Simulation summary

r²SCAN run on Hf2CrPt [P4/mmm] (remark: metallic, and in good metals electrons carry most of the heat) finished: bulk over shear modulus = 2.45, longitudinal sound speed = 4.16 km/s, transverse sound speed = 2.14 km/s, mean sound speed = 2.40 km/s, Debye temperature = 276 K, minimum lattice thermal conductivity = 0.70 W/(m K)
r²SCAN run on Y2Pt9Cu [P4/mmm] finished: states at the Fermi level per eV per atom of its element (Y 4d) = 0.36, states at the Fermi level per eV per atom of its element (Pt 5d) = 0.88, states at the Fermi level per eV per atom of its element (Cu 3d) = 0.47
HSE run on Au₂GaTe₃ [Cc] finished: calculated band gap = 0.00 eV
r2SCAN+U run on Pu(OH)₂Br [P2₁/m] finished: electrons per atom (filled shells, Pu 6d) = 1.2, band centre from the valence band top (filled shells, Pu 6d) = -4.53 eV, electrons per atom (filled shells, Pu 5f) = 5.2, band centre from the valence band top (filled shells, Pu 5f) = -0.69 eV, electrons per atom (filled shells, O 2p) = 4.9, band centre from the valence band top (filled shells, O 2p) = -4.71 eV
r²SCAN run on BiO₂ (dibismuth tetroxide) [Pnna] finished: calculated least direct gap slope with log volume = -4.19 eV, hydrostatic bulk modulus = 87.5 GPa
HSE run on AuAs [P4₂/mmc] finished: calculated band gap with spin-orbit coupling = 0.00 eV
r²SCAN run on Pd₂PtZn₅ [I4/mmm] finished: elastic constant (C11) = 202 GPa, elastic constant (C12) = 118 GPa, elastic constant (C13) = 136 GPa, elastic constant (C33) = 177 GPa, elastic constant (C44) = 76.7 GPa, elastic constant (C66) = 49.6 GPa
r²SCAN run on Ba₂Au₆InGa [C2/m] finished: energy of formation = -0.56 eV per atom